Simulation summary

Task: estimate the optB88-vdW//rev-vdW-DF2 result for the surface step C$_{2}$H$_{4}$* + O* → CH$_{2}$CH* + OH* on the (110) face of molybdenum (remark: not checked against measurements).
Answer: reaction energy with each species adsorbed separately 0.67 eV

Task: estimate the rev-vdW-DF2//r2SCAN+rVV10 result for the ligand transfer F* + Si(CH3)4 → CH3* + SiF(CH3)3, which hands CH3 to a top Mg atom (originally bonded to 5 F) on MgF$_{2}$(110) (surface unit cell of 1.58 nm²) (remark: not checked against measurements; the ligand ends on another atom).
Answer: E$_{rxn}$, isolated reactants to isolated products 1.37 eV and ΔE$_{des}$ of the gaseous product 0.32 eV

Q: What does rev-vdW-DF2 give for the dissociation of adsorbed CH$_{3}$C(CH$_{2}$)(CH$_{3}$)N into adsorbed CH$_{3}$C(CH$_{2}$)CH$_{3}$ and N on W(110) (remark: not checked against measurements)?
A: The reaction energy with each species adsorbed separately is -0.45 eV.

Task: estimate the rev-vdW-DF2 result for the Ru(0001) surface reaction H* + ZnCl* → HCl* + Zn* (remark: this method puts whole depositions too far uphill).
Answer: reaction energy with each species adsorbed separately 1.37 eV

Task: estimate the optB88-vdW//rev-vdW-DF2 result for the reaction HCO* → CH* + O* on Ni/Si-terminated NiSi(010) (axes b < a < c) (remark: not checked against measurements).
Answer: reaction energy with each species adsorbed separately -1.15 eV

Task: estimate the HSE06-D3(BJ)//r2SCAN+rVV10 result for the reaction imidazole → N2C3H3* + H* (by N-H scission) on amorphous HfO$_{2}$ surface bearing 6.7 OH groups per nm² (1.19 nm² surface unit cell) (remark: not checked against measurements; one patch of a glass that a learned potential made).
Answer: E(adsorbed products) − E(separated reactants) -0.97 eV

Q: What does r2SCAN+rVV10 give for the etch step (*Si)SiF3 + F(g) → *Si• + SiF4(g) (F• breaking the last Si-Si back bond; once the site has reacted with 2 HF) on (2×1) Si(100) with H on every dimer atom, one each (surface unit cell of 1.18 nm²) (remark: not checked against measurements)?
A: The E$_{rxn}$, isolated reactants to isolated products is -4.21 eV.

Q: What does r2SCAN+rVV10//rev-vdW-DF2 give for the elementary step SiF2I2* → SiFI2* + F* over the silicon-terminated (021) facet of C49-phase TiSi2 (axis convention a < c < b) (remark: not checked against measurements)?
A: The reaction energy with each species adsorbed separately is -0.72 eV.

Q: What does rev-vdW-DF2 give for the reaction CH2CH* → CH2C* + H* on Al/Ni-terminated NiAl(110) (remark: not checked against measurements)?
A: The reaction energy with each species adsorbed separately is -0.03 eV.

Q: What does ωB97M-V//r2SCAN+rVV10 give for the reaction OH* + Si(OH)(OtBu)3 → C12H27O4Si* + H2O (Si(OH)(OtBu)3 = tris(tert-butoxy)(hydroxy)silane) on amorphous SiO$_{2}$ surface bearing 4.1 OH groups per nm² (1.45 nm² surface unit cell) (remark: not checked against measurements; one patch of a glass that a learned potential made; the slab has a lower form)?
A: The E(adsorbed products) − E(separated reactants) is -1.63 eV, the ΔE, separated reactants → separated products is -0.93 eV, the reaction energy from the separated reactants to the separated products, with the surface annealed is -1.02 eV and the energy required to desorb the gaseous product is 0.70 eV.

Q: What does RPBE//rev-vdW-DF2 give for the reaction cyclo[C(CH2CH3)(SiI3)CHCHCHCH]* → cyclo[C(CH2CH3)(SiI2)CHCHCHCH]* + I* on Ru/Si-terminated CsCl-type RuSi(110) (remark: not checked against measurements)?
A: The reaction energy with each species adsorbed separately is -1.44 eV.

Task: estimate the r2SCAN+rVV10//rev-vdW-DF2 result for the dissociation of adsorbed CH$_{3}$C(O)$_{2}$N into adsorbed CH$_{3}$C(O)O and N on Cu(111) (remark: not checked against measurements).
Answer: reaction energy with each species adsorbed separately -0.82 eV